Simulation summary

fluorinated m-HfO2(-111) (18.3 F/nm²), recoil ejection of HfF5 from the surface, kick along the outward normal to the group HfF5 as a whole with ligands that it shared with its neighbours, which has 3 Hf-O and 7 F-Hf bonds to the surface and whose Hf lies 1.78 Å below the highest atom, 1.31 nm² cell at 0 K, one trajectory after a recoil of 11.4 eV, the departing fragment being the kicked atoms with any ligands that hung on them, less any that have broken away by r2SCAN molecular dynamics (remark: may be off, as the trajectory didn't conserve energy well) -> kinetic energy of the departing fragment along the normal (at 312.92 fs) 0.39 eV, kinetic energy of the departing fragment along the normal (at 399.1 fs) 0.54 eV, kinetic energy of the departing fragment along the normal (at 477.1 fs) 0.51 eV, kinetic energy of the departing fragment along the normal (at 558.1 fs) 0.50 eV